Computed values

We ran optB88-vdW//rev-vdW-DF2 on the reaction AlH(CH3)2* → Al(CH3)2* + H* on Al/Sc-terminated Al3Sc(111) precovered with 8.6 CH3 per nm² (1.16 nm² cell) (remark: the same calculation in rev-vdW-DF2 missed its lab check on clean surfaces' barriers) and found that its energy barrier for the surface reaction from the adsorbed initial state is 1.09 eV, its activation barrier for the back reaction starting from separately adsorbed products is 1.04 eV and its transition-state energy referenced to the vapor-phase reactant is 0.37 eV. We ran PBEsol on r²SCAN geometries on a substitutional W impurity at the Au site (WAu) in Al2Au (space group Fm-3m) (chemical-potential range limited by precipitation of the pure elements or by vacancies forming spontaneously, without other compounds as competing phases) (remark: not checked against measurements) and found that its solution energy of W under Au-rich conditions, relative to bulk W is 3.69 eV and its solution energy of W under Al-rich conditions, relative to bulk W is 2.34 eV. When an O atom (bonded to 1 In and 2 Ga; 3.97 Å from the defect) at an O vacancy holding two H (charge +2; as one H on metal and a hydroxyl; the missing O was bonded to 3 Ga; nearest metals Ga at 2.0 Å, Ga at 2.1 Å, Ga at 2.3 Å, Ga at 2.8 Å and Ga at 3.1 Å) in amorphous ternary oxide containing indium and gallium in a mole ratio of 1 to 2 is calculated with r²SCAN (remark: not checked against measurements; a learned potential made the glass; without the cell's charged background, about 0.2 eV higher per unit of positive charge; with the core hole its sign may differ), the O 1s BE shift (initial state only) vs. mean O BE of the defect-free film is -0.15 eV and the initial-state ΔBE(O 1s) vs. the same atom without the defect is 0.18 eV. We ran r²SCAN on a substitutional Pt impurity at the Al site (PtAl) in alpha-Al2O3 (space group R-3c) (μ_tot(q = -4) = 1 μB, μ_tot(q = -5) = 0 μB) (remark: it has rearranged away from the named sites; one charge is never the lowest (negative U); the same atoms are lower as another defect; an unsure charge correction; this method missed its lab check) and found that its (-4/-5) thermodynamic transition level above the valence band edge is 5.96 eV and its (-4/-5) thermodynamic transition level below the conduction band edge is 1.19 eV. We ran G₀W₀@r²SCAN + r²SCAN relaxation energies on the Co interstitial (Co_i) in ordered Ga0.75Al0.25P (space group P-43m) (chemically ordered alloy) (remark: a lower state may be missing; less sure for a partly filled d or f shell; not converged with the cell's size; not checked against measurements) and found that its acceptor ionization energy (0/-1) is 2.07 eV. When a C atom (in C5H15N2O3Sn; bonded to 3 H and O) of the adsorbed product of the step O-SnMe(NMe2)2* + O3 → O-Sn(NMe2)2(OOOMe)* (earlier: SnMe(NMe2)3 binds at O-H and loses NMe2 as HNMe2) on OH-terminated α-cristobalite SiO2(101) bearing 4.9 single Si–OH groups per square nanometer (at a coverage of 0.61/nm²) is calculated with r²SCAN ΔSCF on r²SCAN+rVV10 geometries (remark: its lab check passed, but had no case like this; the product may have lower forms), the C 1s binding energy (referenced to the vacuum level of the adsorbate-free surface, calibrated to one measured line) is 291.96 eV. When an O atom (bonded to 4 In; 3.76 Å from the defect) at an O vacancy holding two H (charge +2; as one H on metal and a hydroxyl; the missing O was bonded to 1 In and 3 Zn; nearest metals Zn at 1.7 Å, In at 1.9 Å, Zn at 2.2 Å, Zn at 2.7 Å and In at 3.3 Å) in amorphous ternary oxide containing indium and zinc in a mole ratio of 1 to 2 is calculated with HSE06 on r²SCAN geometries (remark: such values missed their lab check; a learned potential made the glass), the oxygen-17 quadrupolar coupling C_Q is 1.96 MHz. When a PKA on the W sublattice of S2W (2H, 6-fold S-coordinated PKA, 150 atoms, T = 0 K, r2SCAN+rVV10 lattice constants, PKA direction [-1 0.73 0.27 -0.02] at 55° to a bond, impact parameter 0.8 Å on the W atom 3.1 Å ahead, one run, E_PKA = 51.4 eV) is calculated with r²SCAN molecular dynamics, the recoil atom kinetic energy after 1058.75 fs is 0.13 eV and the recoil atom kinetic energy after 1586.44 fs is 0.60 eV.